DFT results

* TiAlTa<sub>2</sub>O<sub>8</sub> [P2]: DFT-r2SCAN calculated band gap 0.00 eV
* Pt4RhCu5 [C2/m]: DFT-PBEsol volume per atom 13.2 A^3/atom
* Zr<sub>2</sub>WAl<sub>2</sub> [P4/mbm]: DFT-r2SCAN electronic density of states near the Fermi level (within about 0.2 eV) 0.574 states/eV per atom
* CsCl-type CoSi [Pm-3m], antiferromagnetic order between adjacent (001) planes: WC (remark: doubtful: it includes the strain energy of another functional's geometry) ΔE vs. the FM-initialized calculation 2.15 meV per Co atom
* Zr2FeAs2 [P63/mmc]: DFT-PBEsol electronic density of states near the Fermi level (within about 0.2 eV) 0.557 states/eV per atom
* TaCoPd6 [P-6m2]: DFT-HSE06 total magnetic moment per atom 0.31 Bohr magnetons per atom
* MnPt<sub>2</sub>Ni<sub>3</sub> [Pmmm], under 12 GPa: DFT-PBEsol electron spin polarization in an energy window around E<sub>F</sub> 14.76 %, max. atomic spin moment m<sub>s</sub> 2.757 μ_B
* Zr<sub>4</sub>FeNiBi<sub>2</sub> [Pm]: DFT-r2SCAN volume per atom 20.9 A^3/atom
* Ti<sub>3</sub>Ir<sub>2</sub>NiIn<sub>2</sub>Si [Ama2]: DFT-PBEsol volume per atom 15.3 A^3/atom
* Cu<sub>3</sub>Ag<sub>3</sub>In<sub>2</sub> [R-3m], -3% biaxial strain parallel to (10-10): DFT-PBEsol (remark: doubtful: the k-mesh, or the interpolation on it, may be too coarse) electronic density of states near the Fermi level (within about 0.2 eV) 0.283 states/eV per atom
* MgSc<sub>2</sub>Fe [P4/mmm], +1% biaxial strain parallel to (001): DFT-PBEsol (remark: doubtful) average Fermi velocity 3.190 10⁵ m/s
* Bi2AsSe2 [C2/m]: r²SCAN+D3(BJ) volume per atom 27.7 A^3/atom